Calculated properties

At the HSE06 hybrid DFT level, Lu4Ni3O9 [No. 2] shows a computed smallest valence-to-conduction band separation at the same k-point of 4.59 eV.
According to HSE06 hybrid DFT, NaLiTiO3 [No. 5] has a computed smallest valence-to-conduction band separation at the same k-point of 5.05 eV and a crystal density of 3.45 g/cc.
At the HSE06 hybrid DFT level, α-pentalithium gallate shows a computed smallest valence-to-conduction band separation at the same k-point of 5.71 eV, a crystal density of 2.97 g/cc and an E_hull (compound itself excluded from the hull) of -24 meV atom⁻¹.
According to HSE06 hybrid DFT, Ag2MgO4 [No. 88] has a computed smallest valence-to-conduction band separation at the same k-point of 2.38 eV.
According to HSE06 hybrid DFT, MgNiO2 [No. 123] has a computed smallest valence-to-conduction band separation at the same k-point of 5.04 eV and a crystal density of 5.22 g/cc.
According to r²SCAN+U+rVV10, Rb2NaCrF5 [No. 123] has a computed smallest valence-to-conduction band separation at the same k-point of 2.89 eV.
According to HSE06 hybrid DFT, Y2CI2 [No. 164] has a computed smallest valence-to-conduction band separation at the same k-point of 1.60 eV.
Experiment gives BaThF6 (phase not stated) a density of 6.7 g/cm³. According to PBE0, BaThF6 [No. 174] has a computed smallest valence-to-conduction band separation at the same k-point of 9.84 eV and a crystal density of 5.44 g/cc.